First-principles data

Sr3Ga3N5 (space group P-1, no. 2) | DFT-r2SCAN | elastic constant C24 -3.0 GPa | elastic constant C25 -2.7 GPa | elastic constant C26 14.3 GPa | elastic constant C34 8.9 GPa | elastic constant C35 -27.4 GPa | elastic constant C36 0.8 GPa
La4Pd3Cu (space group Pmm2, no. 25) | DFT-r2SCAN | elastic constant C11 84.3 GPa | elastic constant C12 50.2 GPa | elastic constant C13 53.5 GPa | elastic constant C22 83.6 GPa | elastic constant C23 63.2 GPa | elastic constant C33 73.9 GPa
Zr5Zn (space group C2/m, no. 12) | DFT-r2SCAN | elastic constant C11 145 GPa | elastic constant C12 79.4 GPa | elastic constant C13 62.6 GPa | elastic constant C22 111 GPa | elastic constant C23 85.6 GPa | elastic constant C33 138 GPa
Fe2CoZnN (space group P4/mmm, no. 123) | DFT-r2SCAN | elastic constant C11 376 GPa | elastic constant C12 110 GPa | elastic constant C13 107 GPa | elastic constant C33 363 GPa | elastic constant C44 76.6 GPa | elastic constant C66 52.4 GPa